Simulation summary

- short-circuited capacitor of tetragonal P4mm PbZr0.5Ti0.5O3(001) with TiN(001) electrodes, 16 cation planes thick, ending in (Zr,Ti)O2 below and PbO above, ordered alloy, rock-salt TiN strained to fit the film, abrupt single-domain model, polarized toward the top interface, at the interface that the polarization points away from: r2SCAN+rVV10 (remark: not checked against measurements; the electrode is strained by up to 5.5%) areal density of contacts from the film's Zr to the electrode's Ti 12.6 per nm², shortest length of contacts from the film's Zr to the electrode's Ti 3.13 Å, mean length of contacts from the film's Zr to the electrode's Ti 3.13 Å
- w-aluminum nitride, Mo_Al, N↑ − N↓ equivalent to 2 μB at q = +1 and 1 μB at q = 0: HSE06 (remark: the spin is unsure; such barriers missed their lab check, and real ones can be far lower) Marcus capture barrier (electron capture at charge +1) 0.41 eV
- monoclinic hafnium oxide in P21/c, No. 14, S_O–Ti_Hf complex, charge +1, spin 1/2, on the O site with 3 Hf at a mean 2.08 Å, about C1 symmetry, nucleus: O with 4 Hf at 2.15 to 2.26 Å, 2.89 Å from the atom with the most spin: PBEsol on HSE06 geometries (remark: this charge is never the stable one) isotropic ¹⁷O hyperfine coupling a -9.60 MHz, axial ¹⁷O hyperfine coupling b (A∥ = a + 2b) -6.63 MHz, quadrupole coupling eQVzz/h of ¹⁷O -0.57 MHz, net spin on the atom (in its Voronoi cell) 0.045 electrons
- Ga2O3 in the amorphous state, Ga atom (with a share of the trapped electrons; neighbours O at 1.89, 1.95 and 2.00 Å; nearest metal Ga at 2.48 Å; 1.83 Å from the defect) at an O vacancy holding one H (charge -1; as H on metal; the missing O was bonded to 3 Ga; nearest metals Ga at 1.5 Å, Ga at 1.8 Å, Ga at 2.2 Å, Ga at 3.3 Å and Ga at 3.4 Å): r2SCAN (remark: a learned potential made the glass; metals trap two of the electrons) gain of s electrons in the atom's sphere (relative to the same atom without the defect) 0.15
- cubic BAs in F-43m, Mn on B's site, net spin 3 μB at charge +1 and 4 μB at charge 0: DD-r2SCAN (remark: may be a broken-symmetry spin state) mass-weighted displacement ΔQ between the charge states (+1/0) 1.21 amu^½ Å, largest displacement of an atom between the charge states (+1/0) 0.05 Å
- amorphous In-Ga-Zn oxide (In:Ga:Zn = 3:1:2), O atom (bonded to 3 In and 1 Zn; 2.72 Å from the defect) at interstitial H (charge -1; as H on metal; nearest metals In at 1.9 Å, In at 2.0 Å, Zn at 2.3 Å, Zn at 2.8 Å and In at 3.2 Å): r2SCAN (remark: not checked against measurements; a learned potential made the glass; usually not the lowest form at this charge; without the cell's charged background, about 0.2 eV higher per unit of positive charge; with the core hole its sign may differ) initial-state O 1s binding-energy shift (relative to its element's mean in the defect-free film) -0.47 eV, initial-state O 1s binding-energy shift (relative to the same atom without the defect) -0.27 eV
- (CH3)3CN ligand loss, Mo((CH3)3CN)2(N(CH3)2)2(ads) → Mo((CH3)3CN)(N(CH3)2)2(ads) + (CH3)3CN(ads), on Mo(321) with 5.4 Si atoms/nm² preadsorbed, surface cell area 1.67 nm²: harmonic transition-state theory on r2SCAN+rVV10//rev-vdW-DF2 (remark: the same calculation in rev-vdW-DF2 missed its lab check on clean surfaces' barriers; may be too fast, as any rise to the separated fragments isn't counted) log10 of the forward rate constant in s⁻¹ (200 °C) 4.3, log10 of the forward rate constant in s⁻¹ (300 °C) 5.9, log10 of the forward rate constant in s⁻¹ (400 °C) 7.1, log10 of the reaction probability per collision from the gas (300 °C) 0.0
- Co2(CO)8/SiCl4/H2 thermal ALD of CoSi2 (dosed in that order) on Si-terminated CoSi2(111), doses: 10 Pa for 2 s then 100 Pa for 10 s then 100 Pa for 10 s, with 5 s purges: a mean-field microkinetic model on rev-vdW-DF2 (worse than guessing on published processes) (remark: this model missed its lab check; growth from the precursor alone may be false; the model has no sink for the precursor's carbon, so any that stays limits growth; no growth of CoSi2; that may be false, as this functional puts deposition too far uphill) net Co growth per cycle (200 °C) 0.013 atoms/nm², net Si growth per cycle (200 °C) 0.012 atoms/nm²
- Rh(111) with no preadsorbed species, band of the up-and-down vibration of H bonded to three Rh (2 modes per cell) at the reacting site after the step H2 → H* + H* (H2 dissociates at a bond to H), cell area 1.0 nm²: PBEsol (remark: not checked against measurements; the product may have lower forms) infrared intensity (per cell, field normal to the surface) 0.1 km/mol
- Ir4 cluster adsorbed on the clean (001) surface of monoclinic WO3, lowest in energy among the flat-lying isomers: r2SCAN+rVV10 shortest Ir-Ir distance within the cluster 2.30 Å, shortest distance to a surface O atom 1.97 Å, net Bader charge on the cluster 1.39 e, net Hirshfeld spin moment on the cluster 3.7 μB, adhesion energy against the free cluster frozen in this shape (positive if bound) 6.53 eV
- 2H-MoS2 (P63/mmc) with N on 1.56% of the S sites (5.8×10²⁰ cm⁻³), bulk layered crystal, periodic array of neutral dopants, at the undoped r2SCAN+rVV10 lattice, no spin-orbit coupling: LAK on r2SCAN+rVV10 geometries (remark: not checked against measurements) number of free holes per dopant 1
- an extra Cl atom in amorphous W64B20N16, mean over cells, without zero-point energy: RPBE on rescaled r2SCAN geometries (remark: not checked against measurements; an unconverged hop may be higher; leaves out a cell with no converged saddle; for H in metallic glasses such barriers are mostly above the measured ones; a learned potential made the glass) activation energy of permeation (per atom, from Cl2 gas) 5.36 eV
- monoclinic arsenic triselenide, Li_As, site 4e (3 × Se, mean bond length 2.42 Å): DD-RSH-CAM distance from the Li atom to its nearest neighbour, Se (charge +2) 2.58 Å, displacement of the Li atom from the lattice site (charge +2) 1.96 Å, distance from the Li atom to its nearest neighbour, Se (charge 0) 2.59 Å, displacement of the Li atom from the lattice site (charge 0) 1.09 Å, distance from the Li atom to its nearest neighbour, Se (charge -2) 2.49 Å, displacement of the Li atom from the lattice site (charge -2) 0.25 Å
- In2O3 in the amorphous state, nearest metal to an H on metal at an O vacancy holding two H (charge 0): r2SCAN ΔSCF (remark: not checked against measurements; a learned potential made the glass; some sites aren't minima in HSE06; some sites include a lasting rearrangement of the glass) core-level In 3d binding-energy shift (relative to its element's mean in the defect-free film, mean over 14 sites where that is In) 0.15 eV, core-level In 3d binding-energy shift (relative to its element's mean in the defect-free film, lowest of 14 sites where that is In) -0.30 eV, core-level In 3d binding-energy shift (relative to its element's mean in the defect-free film, highest of 14 sites where that is In) 0.55 eV, scatter (1σ) of the core-level In 3d binding-energy shift (over 14 sites where that is In) 0.24 eV, core-level In 3d binding-energy shift (relative to its element's mean in the defect-free film, mean over the 4 sites where it's bonded to 4 O and 1 H) 0.27 eV, core-level In 3d binding-energy shift (relative to its element's mean in the defect-free film, mean over the 6 sites where it's bonded to 5 O and 1 H) 0.00 eV
- amorphous Ga-Zn oxide (Ga:Zn = 1:5), Zn atom (bonded to 4 O at 1.97 to 2.09 Å), defect-free, quenched sample 4: HSE06 on r2SCAN geometries (remark: such values missed their lab check; a learned potential made the glass; the sign means little, as η is near 1) quadrupole coupling C_Q of ⁶⁷Zn -18.1 MHz
- substitutional F at the O site in a-InGaZnO with In:Ga:Zn = 2:3:1, 3-fold O site, pre-defect distances 1.84/1.87 Å to Ga and 2.07 Å to In: HSE06 (relaxed in HSE06) (remark: a learned potential made the glass; not checked against measurements; one site in one model; the glass itself moved as HSE06 relaxed it) Fermi level, counted upwards from the conduction band minimum, at which the ion takes two electrons and parts into a neutral O vacancy and a distant ion (charge +1) 0.06 eV